Simulation summary

Task: estimate the r2SCAN result for Ca7Ge3N2 in #65.
Answer: D_calc 3.28 g/cm^3, decomposition energy (negative if stable) -8 meV per atom, cohesive energy of the solid 3.85 eV per atom and total DOS at the Fermi energy 0.16 per eV per atom

Task: estimate the r2SCAN result for KAg2SbS4 in #121.
Answer: D_calc 4.13 g/cm^3, decomposition energy (negative if stable) -1 meV per atom and cohesive energy of the solid 3.11 eV per atom

Q: What does r2SCAN give for Ba2NdBiO6 in #12?
A: The D_calc is 7.19 g/cm^3 and the decomposition energy (negative if stable) is -70 meV per atom.

Task: estimate the PBEsol result for ordered In0.5Al0.5Bi in #122.
Answer: D_calc 6.68 g/cm^3, decomposition energy (negative if stable) 78 meV per atom and total DOS at the Fermi energy 0.01 per eV per atom

Q: What does r2SCAN give for Li4UO5 in I4/m?
A: The D_calc is 5.78 g/cm^3, the decomposition energy (negative if stable) is -21 meV per atom and the cohesive energy of the solid is 5.31 eV per atom.

Task: estimate the r2SCAN+rVV10 result for K2U3Te4O18 in #2.
Answer: D_calc 6.29 g/cm^3, decomposition energy (negative if stable) -16 meV per atom and cohesive energy of the solid 5.28 eV per atom

Q: What does r2SCAN give for Ti3SnO8 in P2/m?
A: The D_calc is 4.99 g/cm^3, the decomposition energy (negative if stable) is 26 meV per atom and the cohesive energy of the solid is 6.27 eV per atom.

Task: estimate the r2SCAN+rVV10 result for Li4Pd2Sn in #166.
Answer: D_calc 5.48 g/cm^3, decomposition energy (negative if stable) 47 meV per atom, cohesive energy of the solid 3.11 eV per atom and total DOS at the Fermi energy 0.32 per eV per atom

Q: What does r2SCAN give for Sc3CP in #63?
A: The D_calc is 3.55 g/cm^3, the decomposition energy (negative if stable) is -9 meV per atom, the cohesive energy of the solid is 5.67 eV per atom and the total DOS at the Fermi energy is 0.52 per eV per atom.

Task: estimate the r2SCAN+rVV10 result for ZnAlSbTe in Pmm2.
Answer: D_calc 4.94 g/cm^3, decomposition energy (negative if stable) 45 meV per atom and cohesive energy of the solid 3.01 eV per atom

Q: What does r2SCAN give for Dy2MgTiO6 in P21/c?
A: The D_calc is 7.30 g/cm^3 and the decomposition energy (negative if stable) is -6 meV per atom.

Q: What does r2SCAN give for RbCuF5 in #123?
A: The D_calc is 3.53 g/cm^3, the decomposition energy (negative if stable) is 21 meV per atom and the cohesive energy of the solid is 3.17 eV per atom.

Task: estimate the r2SCAN result for Sr8Fe8O23 in I4/mmm.
Answer: D_calc 5.54 g/cm^3, decomposition energy (negative if stable) 2 meV per atom, cohesive energy of the solid 5.31 eV per atom and total DOS at the Fermi energy 0.08 per eV per atom

Task: estimate the r2SCAN+rVV10 result for Ag12Zn12In11NbSe36 in #8.
Answer: D_calc 5.63 g/cm^3, decomposition energy (negative if stable) 45 meV per atom and cohesive energy of the solid 3.24 eV per atom

Task: estimate the r2SCANh result for Ag4Ga3Sb(SO4)8 in #8 (without spin polarization).
Answer: D_calc 4.11 g/cm^3

Task: estimate the r2SCAN result for LuAlO3 in #185.
Answer: D_calc 7.43 g/cm^3, decomposition energy (negative if stable) 62 meV per atom and cohesive energy of the solid 6.84 eV per atom
Experimentally, LuAlO3 (perovskite, Pnma) has a density of 8.3 g/cm³ (single crystal, Ce-activated).

Q: What does r2SCAN give for Zr5Ge3 in #193?
A: The D_calc is 7.04 g/cm^3, the decomposition energy (negative if stable) is -13 meV per atom, the cohesive energy of the solid is 5.88 eV per atom and the total DOS at the Fermi energy is 0.42 per eV per atom.
When it is measured, the density is 7.29 g/cm³ (Mn5Si3 type, x-ray density).

Q: What does r2SCAN give for Ba4Ce2O7 in Cmce?
A: The D_calc is 5.69 g/cm^3, the decomposition energy (negative if stable) is 60 meV per atom and the cohesive energy of the solid is 5.83 eV per atom.

Q: What does r2SCAN+D4 give for NbSeS in #62?
A: The D_calc is 5.28 g/cm^3, the decomposition energy (negative if stable) is 9 meV per atom and the total DOS at the Fermi energy is 0.42 per eV per atom.

Task: estimate the r2SCAN result for Ba2B2O5 in #14.
Answer: D_calc 4.38 g/cm^3, decomposition energy (negative if stable) 4 meV per atom and cohesive energy of the solid 6.38 eV per atom

Q: What does r2SCAN give for Sr23PtNb4O32 in #6?
A: The D_calc is 4.96 g/cm^3 and the cohesive energy of the solid is 5.66 eV per atom.

Q: What does r2SCANh give for Ag24Sb7CS32 in Cm?
A: The D_calc is 4.96 g/cm^3 and the decomposition energy (negative if stable) is 38 meV per atom.

Task: estimate the r2SCAN result for Ti2Sn3O10 in #35.
Answer: D_calc 5.92 g/cm^3, decomposition energy (negative if stable) 32 meV per atom and cohesive energy of the solid 5.56 eV per atom

Q: What does r2SCAN give for Zr32C31 in #221 (without spin polarization)?
A: The D_calc is 6.53 g/cm^3, the cohesive energy of the solid is 7.64 eV per atom and the total DOS at the Fermi energy is 0.14 per eV per atom.